AgCu3Al2 in P3m1 | DFT (LDA) | mean density of states in a window of roughly ±0.4 eV centred on EF: 0.294 states/eV per atom
Eu5Pd2 in C2/c, (100) face, 8.2 Å film | DFT-PBEsol | average nearest-neighbor distance ⟨dNN⟩: 2.937 Å | slab thickness d between the centres of the outermost atoms: 7.107 Å | separation of the closest pair of atoms: 2.919 Å
Al4BaS6Se in Pm, close pair | r2SCAN+SOC (remark: doubtful: it includes the strain energy of another functional's geometry) | pairwise interaction energy ΔE_int (positive = repulsive): 0.006 eV
Rh4NiIn5 in P4/mmm, (110) surface, 4.4 Å film | HSEsol | calculated electronic band gap: 0.00 eV
Y5Sc3 in P4mm, neutral Y interstitial, 32-atom cell, Y-rich | DFT-HSE06 (remark: doubtful: it includes the strain energy of another functional's geometry) | E_f: 1.30 eV
HgSe in Cm | SOGGA11-X | calculated electronic band gap: 1.34 eV; vs measured: HgSe (F-43m): band gap = 0.0 eV (zero-gap material)
Ir2VW in Imma | DFT-r2SCAN (remark: doubtful: the cell and its end members may not have kept one structure) | ΔE_mix vs. Cmmm VIr and Cmmm WIr: 17.77 meV atom⁻¹
PdSi2Zr2 in Immm, neutral vacancy on the Pd sublattice, 35-atom cell, from the pure elements | DFT-PBEsol | E_f: 2.76 eV
CuAu-ordered CuInS2, substitutional Pd on the In site, 1 in 8 | DFT (LDA) (remark: doubtful: the moment doesn't fit the electron count, so bands are partly filled on this k-mesh) | net spin magnetisation per cell: 1.238 Bohr magnetons | largest local spin magnetic moment μ_spin: 0.379 Bohr magnetons
ordered AgCuCdSn0.5Ge0.5Se4 in C2 | sX-LDA | calculated electronic band gap: 0.65 eV
Au3In2Pd4 in C2/m, neutral vacancy on the In sublattice, 36-atom cell | DFT-r2SCAN (remark: doubtful) | mean density of states in a window of roughly ±0.4 eV centred on EF: 0.366 states/eV per atom
AuFe2Hf5 in I4/mcm, neutral Fe-on-Au antisite, 32-atom cell | DFT-PBEsol | mean density of states in a window of roughly ±0.4 eV centred on EF: 0.954 states/eV per atom
MoNbSe6W in Cm, nanosheet, 1 layer | r2SCAN+D3(BJ) | average nearest-neighbor distance ⟨dNN⟩: 2.537 Å | thickness t measured between outermost atomic centres: 3.343 Å | lattice constant a: 3.371 Å | length of lattice vector b: 17.51 Å
CuSr2 in C2/m, (010) face, 4.3 Å film | DFT-r2SCAN | surface energy: 0.55 J/m^2
Al3CuLa2Zn4 in P-4m2, neutral Cu-on-Al antisite (5-fold site), 30-atom cell, from the pure elements | DFT-r2SCAN | E_f: 0.66 eV
Ba3Sn2O7 in I4/mmm, Bi substituting for Sn, 1 in 4 | DFT-r2SCAN | substitutional energy: 2.93 eV
CuRhV6 in Pm-3, substitutional Pt on the Rh site, 1 in 4 | DFT-r2SCAN | mean density of states in a window of roughly ±0.4 eV centred on EF: 1.031 states/eV per atom
Cd4Hg2Se5Te in P3m1, neutral interstitial H, 48-atom cell, from the pure elements | optB88-vdW (remark: doubtful: it includes the strain energy of another functional's geometry) | E_f: 1.45 eV
CuO3Sr2 in Immm | PBEsol+DMFT | maximum PM-phase persistent d-shell moment: 0.137 Bohr magnetons | largest unscreened (instantaneous) d-shell local moment: 0.759 Bohr magnetons
Cu3Pt12W in P4/mmm | DFT-PBEsol | bulk elastic modulus: 269 GPa
rock-salt TiC in Fm-3m, Na substituting for Ti, 1 in 16 | DFT-r2SCAN | substitutional energy: 7.83 eV
NbS6SnZr in P3m1 | OFR2 | mean density of states in a window of roughly ±0.4 eV centred on EF: 0.270 states/eV per atom
Ga2Ni5Pt2 in C2/m, (001) face, 11.0 Å film | DFT-HSE06 | workfunction: 5.05 eV
ITeV in P2_1/m, nanosheet, 2 layers | r2SCAN+D3(BJ) | net spin moment: 0.67 μB per atom